Computed values

| Crystal | Space group | Functional | Remark | Alloy formation enthalpy from the P4322 parent compounds Cd2TiO4 and Cd2ZrO4 [meV atom⁻¹] |
|---|---|---|---|---|
| Ti3ZrCd8O16 | #3 | LDA | doubtful: it includes the strain energy of another functional's geometry | 2.977 |